| compound | space group | functional | result |
|---|---|---|---|
| Pd7Zn | Fm-3m, No. 225 | r2SCAN | real part ε1 of the complex permittivity for 633 nm light -15; imaginary part of the dielectric function at 633 nm 16 |
| Ti2PtAl | F-43m, No. 216 | r2SCAN | avg. Bader vol. (Ti) 11.5 Å^3; avg. Bader vol. (Pt) 29.5 Å^3; avg. Bader vol. (Al) 9.6 Å^3 |
| Cs4N2Br3 | C2/c, No. 15 | r2SCAN+rVV10 | avg. Bader vol. (Cs) 39.4 Å^3; avg. Bader vol. (N) 18.3 Å^3; avg. Bader vol. (Br) 46.6 Å^3 |
| Cs3Te2S | P-62m, No. 189 | r2SCAN+rVV10 | electron density-of-states effective mass 0.96 mₑ; CB effective density of states at room temperature 2.3e+19 per cm³; gap to the next-higher conduction band 0.07 eV; hole eff. mass 2.2 mₑ; mh* (DOS) 6.3 mₑ; effective DOS Nv (T = 300 K) 4e+20 per cm³ |
| W6Mo2Cr | Fmmm, No. 69 | r2SCAN | tungsten 5d occupation number per atom 4.9; mean energy of the filled tungsten 5d states measured from the Fermi level -3.17 eV; molybdenum 4d occupation number per atom 5.3; mean energy of the filled molybdenum 4d states measured from the Fermi level -3.19 eV; chromium 3d occupation number per atom 5.1; mean energy of the filled chromium 3d states measured from the Fermi level -2.26 eV |
| Hf2FePdSb2 | I-42d, No. 122 | r2SCAN | E_f -0.63 eV atom⁻¹ |
| Ti2Ga3Al3 | Pmmm, No. 47 | r2SCAN | E_f -0.38 eV atom⁻¹ |
| Cs2SrPa2S7 | I4/mmm, No. 139 | r2SCAN+rVV10 | effective mass of conduction electrons within the a–b plane 3.0 mₑ |
| GdRhPt | Imma | r2SCAN | Im ε_inter at ħω = 3 eV 15; Im ε_inter at ħω = 5 eV 7.2 |
| pararammelsbergite (NiAs2) | - | r2SCAN | avg. Bader vol. (Ni) 11.6 Å^3; avg. Bader vol. (As) 18.2 Å^3 |
| SrAg2Au3 | P6/mmm, No. 191 | r2SCAN | Im ε_inter at ħω = 0.5 eV 36; Im ε_inter at ħω = 0.75 eV 24; Im ε_inter at ħω = 1 eV 17; Im ε_inter at ħω = 1.25 eV 16; Im ε_inter at ħω = 1.5 eV 17; Im ε_inter at ħω = 2 eV 6.5 |
| La2Pd5Si3 | Cmc21, No. 36 | r2SCAN | Drude plasma frequency 2.68 eV; square root of the mean-square Fermi velocity 3.04 ×10⁵ m/s; ρ·λ 22.7 ×10⁻¹⁶ Ω m²; lowest free-carrier plasma energy 1.91 eV; largest principal plasma frequency 3.56 eV; ρ × λ (best axis) 13.8 ×10⁻¹⁶ Ω m² |
| TlCr(SO4)2 | C2/m | r2SCAN+U | modulus of the Cr atomic spin moment with SO coupling 2.42 μ_B |
| CrH16C8O2Br2 | P-1, No. 2 | r2SCAN+rVV10 | valence-band separation Ev1 − Ev2 within the VBM spin channel 0.83 eV |
| Ba2PtAuAl4 | Amm2, No. 38 | r2SCAN | partial DOS of Ba 5d states at EF per eV and Ba atom 0.69; partial DOS of Pt 5d states at EF per eV and Pt atom 0.20; partial DOS of Au 5d states at EF per eV and Au atom 0.076; partial DOS of Al 3p states at EF per eV and Al atom 0.44 |
| RbMgNpTe3 | Cmcm | r2SCAN+rVV10 | volume per atom 36.7 A^3/atom |